Simulation summary

Calculations on KB3H3 (Fm-3m) with DFT (PBE) yield a calculated VBM–CBM gap of 5.0 eV. With DFT (r2SCAN), we obtain for YbCrO₃ orthochromite a magnetic moment per atom of 0.0 μB per atom. With r²SCAN+rVV10, we obtain for Tl₂SiF₆ (Fm-3m) a theoretical density of 6.32 g/cc, an energy above the lowest-energy combination of other phases of 8 meV atom⁻¹ and an atomization energy per atom of 4.54 eV per atom. Experimentally, Tl2SiF6 (Fm-3m) has a density of 5.72 g/cm³. With r²SCAN+rVV10, we obtain for K₂MgSiS₄ (I-4) a formation energy from the elements of -1.4 eV per atom.